Simulation summary

compound  symmetry  case  theory  calculated band gap [eV]  experiment
(11$\bar{2}$0) Al$_{4}$P$_{2}$AsSb surface  P3m1, No. 156  film thickness 8.0 Å  r2SCAN+rVV10  1.55  -
Ca$_{2}$Mg$_{2}$Cu  -  slab model of the (11$\bar{2}$0) surface, ca. 8 Å thick, in the ordered crystal's own setting  HSE06  0.00  -
(110) Y$_{5}$PdIn$_{4}$ surface  P4/mmm, No. 123  film thickness 9.9 Å  HISS  0.00  -
(110) MnCoPtGa surface  F$\bar{4}$3m, No. 216  film thickness 6.3 Å  HSEsol  0.00  -
(100) La$_{3}$Zn$_{2}$Ga surface  Cmmm, No. 65  film thickness 7.8 Å  HSE06  0.00  -
(110) Sr$_{4}$Mg$_{5}$La surface  P4/mmm, No. 123  film thickness 5.7 Å  HSE06  0.00  -
(100) LaFeSi$_{2}$ surface  Cmcm, No. 63  film thickness 4.1 Å  PBEsol+DMFT  0.00  -
zinc indium selenide  P$\bar{4}$2m, No. 111  -  HSE06  1.85  ZnIn2Se4 (thiogallate, I-4): band gap 1.74 eV (300 K, indirect, optical)
(110) W$_{2}$Pt$_{3}$Pd surface  Pmm2, No. 25  film thickness 6.8 Å  r2SCAN  0.00  -
MgCu3Zn2  P63/mmc  (10-10) surface, 7.2 Å film  HSE03  0.00  -
Mg$_{2}$NiO$_{4}$  Cmmm, No. 65  -  evGW0@PBEsol  3.19  -
NbMo$_{4}$SSe$_{9}$  Cm, No. 8  -  rVV10  0.00  -
(100) BaMg$_{2}$AgSi surface  I4mm, No. 107  film thickness 9.1 Å  HSEsol  0.00  -
(110) Sc$_{5}$Al$_{3}$ surface  P4/mmm, No. 123  film thickness 6.6 Å  LDA  0.00  -
Mo$_{2}$STe$_{3}$  Pmn2$_{1}$, No. 31  -  LDA  0.58  -
Ag$_{2}$BiO$_{4}$  I4$_{1}$/a, No. 88  -  HSE06  0.00  -
Sr$_{2}$IrPtSn$_{4}$  Amm2, No. 38  -  WC  0.00  -
Nb12Se3S  Fm-3  -  HSE06  0.00  -
TaCo2Ni  I-4m2  (100) surface, 3.6 Å film  PBEsol+DMFT  0.00  -
(100) monoclinic hafnium oxide surface  -  film thickness 15.1 Å  sX-LDA  4.88  bulk HfO2 (monoclinic, P21/c): band gap 5.8 eV
Pt$_{5}$Cu  Cmmm, No. 65  -  BEEF-vdW  0.00  -
Ba$_{4}$CaZn  P4/mmm, No. 123  -  r2SCAN  0.00  -
(11$\bar{2}$0) InSnSb surface  R3m, No. 160  film thickness 8.5 Å  r2SCAN+SOC  0.00  -
Hf$_{4}$ZrC$_{5}$  I4/m, No. 87  -  HSEsol  0.00  -